| formula | system | method | remark | (2+/0) charge transition level above the VBM [eV] | pressure coefficient of ε(+2/0) − EV [meV/GPa] | ∂(E_CBM − ε(+2/0))/∂P [meV/GPa] |
|---|---|---|---|---|---|---|
| monoclinic HfO2 | Zr-S pair (ZrHf–SO), in its lowest form at each charge | DD-r2SCAN | its two charges lie on unlike sites or axes; not checked against measurements | 2.40 | -10 | 17 |